Q: What does r²SCAN give for the (010) face of BaCrO$_{4}$Sr (P2$_{1}$/m) (8.7 Å film)?
A: The surface energy is 0.60 J/m2.